{"formula": "In3YSb2S6", "sg": "Cm", "xc": "PBEsol", "lowest Γ-point phonon frequency excluding acoustic modes (imaginary reported as negative) [cm^-1]": 33.62}
{"formula": "RbFeSe2", "sg": "C2/c", "case": "+1.6% biaxial strain in the (010) plane", "xc": "HSE06", "longest Fe bond length in the first coordination shell [Å]": 2.392, "lattice strain Δd/d0 of the (010) planes [%]": -1.022}
{"formula": "ZrNi2Si2", "sg": "I4/mmm", "xc": "LAK", "remark": "doubtful: it includes the strain energy of another functional's geometry", "E_form [eV atom⁻¹]": -0.74}
{"formula": "LaCoNiAs2", "sg": "F222", "xc": "PBEsol+SOC", "average DOS within approximately ±0.4 eV of the Fermi level [states/eV per atom]": 0.833, "largest atomic spin magnetic moment [Bohr magnetons]": 0.493, "maximum absolute m_orb over all atomic sites [Bohr magnetons]": 0.062}